| compound | symmetry | case | theory | result |
|---|---|---|---|---|
| K3Mg2VF9 | P-3m1 | - | r2SCAN+U | energy above the hull (EAH) 0.0 meV per atom; theoretical density 3.28 g/cc |
| Ta14Pt | P42/mnm | - | r²SCAN | calculated band gap including spin-orbit coupling 0.00 eV |
| Tutton salt Cs2Mn(SeO4)2·6H2O | - | - | r2SCAN+U | m_h at 10° to [100] 28 m₀ |
| Hf9W4Se | P63/mmc | - | r²SCAN | bulk modulus B 141 GPa |
| W2NI8 | P-1 | - | r2SCAN+U+rVV10 | unscreened plasma frequency 0.92 eV; RMS Fermi velocity 2.28 ×10⁵ m/s; electrical resistivity times electron MFP 142 ×10⁻¹⁶ Ω m²; smallest intraband plasma frequency 0.69 eV; maximum Drude plasma frequency 1.09 eV; resistivity–mean free path product along the best axis 103 ×10⁻¹⁶ Ω m² |
| Y4GeTe2Se | P2/m | - | r2SCAN+rVV10 | N(E_F) 0.35 per eV per atom |
| ScTiSnC | P-3m1 | - | r²SCAN | scandium 3d density of states at the Fermi energy per eV per scandium atom 0.87; titanium 3d density of states at the Fermi energy per eV per titanium atom 0.84; tin 5s density of states at the Fermi energy per eV per tin atom 0.029; tin 5p density of states at the Fermi energy per eV per tin atom 0.25; carbon 2p density of states at the Fermi energy per eV per carbon atom 0.036 |
| K6Na3GaP4 | P63/mmc | - | r2SCAN+rVV10 | magnitude of the Na quadrupole coupling constant 1.90 MHz; frequency of the uppermost Na NQR line 0.972 MHz; V_zz at the Ga nucleus 15.0 ×10²¹ V/m²; electric field gradient asymmetry η at the gallium nucleus 0.00; magnitude of the Ga quadrupole coupling constant 62.0 MHz; frequency of the uppermost Ga NQR line 31.0 MHz |
| C2H6O2N4 | P21/c | - | r2SCAN+rVV10 | hole mass along the b-axis 1.8 m₀; hole eff. mass (12° from c) 4.9 m₀; effective mass of holes at 12° to the bc-plane normal 9.3 m₀ |
| C8H16O5Sn | C2/c | 119Sn Mössbauer effect | r2SCAN+rVV10 | Sn IS vs. CaSnO3 or SnO2 1.51 mm/s; QS(Sn) 4.72 mm/s; V_zz at the Sn nucleus -56.8 ×10²¹ V/m²; electric field gradient asymmetry η at the tin nucleus 0.12 |
| CeAgMnF6 | P-31c | - | r2SCAN+U | mean net atomic charge of Ag from Bader analysis 0.81 e; mean net atomic charge of Ce from Bader analysis 2.34 e; mean net atomic charge of Mn from Bader analysis 1.64 e; mean net atomic charge of F from Bader analysis -0.80 e |
| CrRuIrGa | F-43m | - | r²SCAN | E_f -0.4 eV/atom |
| AgGa2Br8 | C2/m | - | r2SCAN+rVV10 | net spin moment 0.0 μB per atom |
| Na6FeBr2Cl6 | Fm-3m | - | r2SCAN+U+rVV10 | net spin moment 0.0 μB per atom |
| CaLa2Pt | R3m | - | r²SCAN | Re ε_r at 633 nm wavelength -6.2; imaginary dielectric function ε_2(633 nm) 11 |
| FeNi4Rh | P6/mmm | - | r²SCAN | smallest nickel–nickel separation d_min 2.32 Å; d_NN(Fe–Rh) 2.48 Å |